Calculated properties

When Si substituting for Ge in GeSe2 [I-42d] (1 in 16) is calculated with HSE06, the computed max. energy gap near EF is 2.657 eV and the computed highest occupied to lowest unoccupied eigenvalue gap is 2.657 eV. Experiment gives undoped GeSe2 (amorphous) an optical gap of 2.2 eV (optical absorption).